Calculated properties

According to DFT-r2SCAN, a Cu-for-Fe substitution (next to 8 Fe) in D03 AlFe3 (1 in 24) has a substitutional energy of 0.6 eV. According to optB86b-vdW, a neutral Rh interstitial in tetragonal BCRhY (P4/nmm) (32-atom cell, from the pure elements) (remark: doubtful: it includes the strain energy of another functional's geometry) has a formation energy of 2.9 eV. According to r2SCAN+D3(BJ), monoclinic BiSb4Sc3Se6Te6 (Pm) has an atomic volume of 29 Å3/atom. At the r2SCAN+SOC level, orthorhombic Hf2In5Lu (Cmmm) (remark: doubtful: it includes the strain energy of another functional's geometry) shows a mixing energy relative to Lu3In5 and Hf3In5 in the Cmmm structure of 65.48 meV per atom. At the DFT-HSE06 level, a Pt-for-Ir substitution in tetragonal Ge2Ir2Sr (I4/mmm) (1 in 10) shows a substitutional energy of -0.1 eV. At the DFT-PBEsol level, Cl substituting for Te in Hf5Te4 (I4/m) (1 in 12) shows a substitutional energy of 0.5 eV. At the SCAN+rVV10 level, tetragonal Al6CaIr (P4/mmm) shows an electronic density of states near the Fermi level (within about 0.4 eV) of 0.345 states/eV per atom. According to TASK, a Ge-for-B substitution in BH4Li phase III (1 in 8) has a net spin magnetic moment per cell of 1 Bohr magnetons and a maximum spin magnetic moment on a single atom of 0.162 Bohr magnetons. According to DFT-r2SCAN, Se substituting for Cl in CsVCl6 (F-43m) (1 in 24) has a net spin magnetic moment per cell of 1 Bohr magnetons and a maximum spin magnetic moment on a single atom of 0.554 Bohr magnetons. At the SCAN+rVV10 level, a neutral Al vacancy (site 3 of 3) in tetragonal Ag3Al4GaLa2 (P-4m2) (30-atom cell, from the pure elements) (remark: doubtful: it includes the strain energy of another functional's geometry) shows a formation energy of 1.9 eV. According to GAM, an Al-for-Zn substitution (site 2 of 2) in tetragonal ordered Mg0.125Zn0.875O (I-4m2) (1 in 14) has a reflectance R at λ = 589 nm of 5.061 %, a real refractive index (589 nm) of 1.580, an extinction coefficient κ (λ = 589 nm) of 0.025, a real refractive index (193 nm) of 1.956 and an extinction coefficient κ (λ = 193 nm) of 0.597. At the DFT-PBEsol level, the (110) surface of tetragonal NV (I4_1md) (7.5 Å film) shows a surface energy σ of 3.5 J/m2.